crystal, system, functional, remark, mean bond length of O bound to 3 cations (at the surface) [Å], mean Bader charge of O bound to 3 cations (at the surface) [e]
"free-standing HfO2 slab (parent phase: tetragonal P42/nmc, orientation: (001), cation layers: 4)", "orientation given for a 3.6 × 3.6 × 5.2 Å bulk cell, top and bottom each with 2 × (O exchanged for 2 F) per 25 Å²", r²SCAN+rVV10, "not checked against measurements; the film left that phase as it relaxed, and what it became depends on the search", 2.08, -1.31